A15 Nb3Sn (space group Pm-3n), (100) surface, ending in half a plane of Nb over Nb2Sn by r2SCAN => average surface stress (f_xx + f_yy)/2 (positive in tension) 2.5 N/m
Au₄GeLa₂Si₃ (001) (space group P-4m2, #115), a half layer of Au termination above Si by r2SCAN => average surface stress (f_xx + f_yy)/2 (positive in tension) 0.0 N/m
Cd₄STe₃ (110) (space group Pmn2₁, #31), CdS termination above CdTe by r2SCAN+rVV10 => average surface stress (f_xx + f_yy)/2 (positive in tension) 0.1 N/m
hexagonal ErSi₂ (10-11), Si termination above Er by r2SCAN => average surface stress (f_xx + f_yy)/2 (positive in tension) 2.9 N/m
Cu₄Sn₄Y₃ (011) (space group Immm, #71), YCu termination above Sn by r2SCAN => average surface stress (f_xx + f_yy)/2 (positive in tension) -0.1 N/m
SbSiV₆ (111) (space group Pm-3, #200), a half layer of Si termination above 3 V by r2SCAN => average surface stress (f_xx + f_yy)/2 (positive in tension) 0.5 N/m
AuHf (100) (space group P4/nmm, #129), a half layer of AuHf termination above AuHf by r2SCAN => average surface stress (f_xx + f_yy)/2 (positive in tension) 2.1 N/m
PrSbTe (space group P4/nmm), (101) surface, ending in Te over Sb by r2SCAN+rVV10 => average surface stress (f_xx + f_yy)/2 (positive in tension) 1.3 N/m
Cr₅Se₈ (20-1) (space group C2/m, #12), a half layer of Cr termination above 3 Se by r2SCAN => average surface stress (f_xx + f_yy)/2 (positive in tension) 0.5 N/m
Cu₂MgSiTe₄ (001) (space group I-42m, #121), a half layer of Cu termination above 2 Te by r2SCAN+rVV10 => average surface stress (f_xx + f_yy)/2 (positive in tension) 0.1 N/m
C₁₄H₁₀Li₂O₆ (001) (space group P2₁/c, #14), H termination above H, H and O by r2SCAN+rVV10 => average surface stress (f_xx + f_yy)/2 (positive in tension) 0.1 N/m
IrAl3 (space group P63/mmc), (0001) surface, ending in Al over IrAl by r2SCAN => average surface stress (f_xx + f_yy)/2 (positive in tension) 1.3 N/m
IrTa (001) (space group Pmma, #51), Ir termination above 2 Ta by r2SCAN => average surface stress (f_xx + f_yy)/2 (positive in tension) 2.0 N/m
LaNi₃ (0001) (space group R-3m, #166), a half layer of Ni termination above La by r2SCAN => average surface stress (f_xx + f_yy)/2 (positive in tension) 3.2 N/m
Al₃LaNi₂ (111) (space group Cmcm, #63), La termination above Ni by r2SCAN => average surface stress (f_xx + f_yy)/2 (positive in tension) 1.8 N/m
KOTl (31-1) (space group C2/m, #12), KOTl termination above KOTl by r2SCAN => average surface stress (f_xx + f_yy)/2 (positive in tension) 0.5 N/m